Calculated properties

the aqueous oxidation of the Si-Si bond of Si(SiH3)2F-SiH3 (a cluster model of silicon) by H2O2 with NH3, 3 further explicit waters, etchant at 1 mol/L, its parts already together, multistep oxidation by ωB97M-V/C-PCM//B3LYP-D4 (remark: this method missed its lab check; the change with temperature is unreliable) => log10 of the Eyring rate per bond in s⁻¹ (80 °C, 1 mol/L of preassociated etchant) 5.7
AlN(10$\bar{1}$0) clean surface, reaction SiH4(g) → SiH3* + H* (dissociative adsorption; SiH3 goes to the Al atom and H to the N atom) at two top atoms that face each other across a trough (bare Al and bare N), 1.23 nm² simulation cell by transition-state theory on HSE06-D3(BJ)//r2SCAN+rVV10 (remark: r2SCAN+rVV10 missed its lab check on barriers) => log10 of the rate of crossing the barrier in s⁻¹ (from the gas at 1 Torr, per free site, 1100 °C) 3.8, log10 of the rate of crossing the barrier in s⁻¹ (from the gas at 1 Torr, per free site, 1350 °C) 3.8, log10 of the rate of crossing the barrier in s⁻¹ (from the gas at 1 Torr, per free site, 1600 °C) 3.9, log10 of the rate constant of crossing the barrier in s⁻¹ (from the adsorbed state, 1100 °C) 10.6, log10 of the rate constant of crossing the barrier in s⁻¹ (from the adsorbed state, 1350 °C) 10.9, log10 of the rate constant of crossing the barrier in s⁻¹ (from the adsorbed state, 1600 °C) 11.1
hydroxylated (0001) surface of α-Al$_2$O$_3$ at a bridging OH coverage of 15.3 nm⁻², band of the Al-O stretch of OH bonded to two Al (mixed with the Al-O stretch of OH bonded to two Al and Ti; the lower in wavenumber of 2 such; one mode per cell) at the reacting site after the step O-SiMe3* + TiCl4 → O-TiCl3* + SiMe3Cl (earlier: SiMe3(NMe2) binds at O-H and loses NMe2 as HNMe2), slab model with a cell area of 1.4 nm² by rev-vdW-DF2 (remark: the product may have lower forms) => mean length of the stretching bonds 1.852 Å
amorphous indium gallium zinc oxide with an atomic ratio of In:Ga:Zn = 5:1:3, O atom (bonded to 1 Ga and 3 Zn; 3.16 Å from the defect) at an O vacancy holding one H (charge +1; as H on metal; the missing O was bonded to 3 In and 1 Zn; nearest metals Zn at 1.9 Å, In at 2.1 Å, In at 2.2 Å, In at 2.8 Å and Zn at 3.0 Å) by DFT (r2SCAN) (remark: not checked against measurements; a learned potential made the glass; without the cell's charged background, about 0.2 eV higher per unit of positive charge; with the core hole its sign may differ) => initial-state O 1s binding-energy shift (relative to its element's mean in the defect-free film) 0.07 eV, initial-state O 1s binding-energy shift (relative to the same atom without the defect) 0.06 eV